DFT results

rhombohedral ordered In₀.₈Al₀.₂P (#160) by GFN1-xTB (tight binding) → elastic constant C44 23.78 GPa
monoclinic Pt₂Co₃Si₁₀ (#12) by MACE-MPA-0 (machine-learned potential) → elastic constant C44 46.51 GPa, Poisson's ratio (Hill average) 0.374, longitudinal speed of sound in a polycrystal 5.940 km/s, transverse speed of sound in a polycrystal 2.663 km/s, elastic Debye temperature 368.6 K
trigonal HgCdSeTe (#156) by Stillinger-Weber (force field) → elastic constant C44 17.77 GPa, Poisson's ratio (Hill average) 0.317, longitudinal speed of sound in a polycrystal 3.226 km/s, transverse speed of sound in a polycrystal 1.671 km/s, elastic Debye temperature 177.5 K
rock-salt indium(III) arsenide by GGA-PBEsol → elastic constant C44 16.43 GPa, Poisson's ratio (Hill average) 0.326, longitudinal speed of sound in a polycrystal 3.977 km/s, transverse speed of sound in a polycrystal 2.020 km/s, elastic Debye temperature 238.4 K [experiment: InAs (F-43m): Poisson's ratio 0.3, longitudinal speed of sound 4.35 km/s, transverse speed of sound 2.35 km/s; InAs (sphalerite, F-43m): Debye temperature 249 K (0 K)]
SnSb7 (R3m) by MACE-MPA-0 (machine-learned potential) → elastic constant C44 5.57 GPa, Poisson's ratio (Hill average) 0.361, longitudinal speed of sound in a polycrystal 2.719 km/s, transverse speed of sound in a polycrystal 1.268 km/s, elastic Debye temperature 133.5 K
trigonal Hg₆S₃Se₂Te (#156) by MACE-MPA-0 (machine-learned potential) → elastic constant C44 11.59 GPa, Poisson's ratio (Hill average) 0.352, longitudinal speed of sound in a polycrystal 2.848 km/s, transverse speed of sound in a polycrystal 1.360 km/s, elastic Debye temperature 146.5 K
hexagonal MoSnS₄ (#187) by vdW-DF-C09 (remark: doubtful: the cell is unstable against strain in DFT) → elastic constant C44 6.53 GPa
tetragonal SnPbO₂S (#123) by SevenNet-l3i5 (machine-learned potential) → elastic constant C44 26.67 GPa, Poisson's ratio (Hill average) 0.280, longitudinal speed of sound in a polycrystal 4.668 km/s, transverse speed of sound in a polycrystal 2.582 km/s, elastic Debye temperature 330.4 K
rhombohedral Nb₂Ti₃CN₄ (#160) by PET-OMAD-S (machine-learned potential) → elastic constant C44 189.7 GPa
MgSnAs2 (P3m1) by GGA-PBE (remark: doubtful) → elastic constant C44 13.37 GPa, Poisson's ratio (Hill average) 0.331, longitudinal speed of sound in a polycrystal 3.918 km/s, transverse speed of sound in a polycrystal 1.969 km/s, elastic Debye temperature 214.8 K
SiSn (P63/mmc) by GFN1-xTB (tight binding) → elastic constant C44 20.85 GPa
tetragonal NaLaOS (#129) by MACE-MPA-0 (machine-learned potential) → elastic constant C44 22.17 GPa, Poisson's ratio (Hill average) 0.286, longitudinal speed of sound in a polycrystal 4.802 km/s, transverse speed of sound in a polycrystal 2.631 km/s, elastic Debye temperature 321.8 K
trigonal ordered InP₀.₅As₀.₅ (#156) by GFN1-xTB (tight binding) → elastic constant C44 14.98 GPa, Poisson's ratio (Hill average) 0.354, Vickers hardness (empirical estimate) 2.954 GPa, longitudinal speed of sound in a polycrystal 4.117 km/s, transverse speed of sound in a polycrystal 1.956 km/s, elastic Debye temperature 217.7 K
trigonal GaInLu₂O₆ (#164) by MACE-MPA-0+D3(BJ) (machine-learned potential) → elastic constant C44 53.10 GPa, Poisson's ratio (Hill average) 0.426
rhombohedral ordered HgS₀.₆Te₀.₄ (#160) by Stillinger-Weber (force field) → elastic constant C44 17.04 GPa, Poisson's ratio (Hill average) 0.358, longitudinal speed of sound in a polycrystal 3.068 km/s, transverse speed of sound in a polycrystal 1.442 km/s, elastic Debye temperature 158.9 K
trigonal ordered In₀.₇₅Al₀.₂₅As (#156) by GGA-PBEsol → elastic constant C44 22.24 GPa
tetragonal Ga₂PN (#115) by MACE-MPA-0 (machine-learned potential) → elastic constant C44 43.42 GPa
tetragonal Ni₄Fe₃Mn₃ (#123) by PET-OMat-S (machine-learned potential) → elastic constant C44 128.1 GPa
tetragonal Cd₃S₂Te (#119) by PET-OMAD-S (machine-learned potential) → elastic constant C44 18.86 GPa, Poisson's ratio (Hill average) 0.373, longitudinal speed of sound in a polycrystal 3.682 km/s, transverse speed of sound in a polycrystal 1.655 km/s, elastic Debye temperature 183.8 K
Pd (Fm-3m) by LDA → elastic constant C44 79.44 GPa [experiment: C44 72 GPa (cubic, single crystal, 298 K, adiabatic)]
rhombohedral Ti₂Mo₂CN₃ (#160) by PET-OMAD-S (machine-learned potential) → elastic constant C44 184.3 GPa, Poisson's ratio (Hill average) 0.294, longitudinal speed of sound in a polycrystal 7.975 km/s, transverse speed of sound in a polycrystal 4.311 km/s, elastic Debye temperature 671.7 K
cubic AlGaAu (#216) by GGA-PBEsol → elastic constant C44 40.54 GPa, Poisson's ratio (Hill average) 0.373, longitudinal speed of sound in a polycrystal 4.069 km/s, transverse speed of sound in a polycrystal 1.833 km/s, elastic Debye temperature 233.6 K
hexagonal Na₆SbBi (#187) by PET-MAD-S 1.6 (machine-learned potential) → elastic constant C44 5.89 GPa
copper (Cu) by PW91 → elastic constant C44 87.11 GPa [experiment: C44 75 GPa (single crystal, 300 K)]